| Compound | Symmetry | Method | Calculated energy band gap [eV] |
|---|---|---|---|
| La₃As₂Te | Immm | vdW-DF3-opt1 | 0.00 |
| RbY2InS4 | P-6m2 | DFT-HSE06 | 2.37 |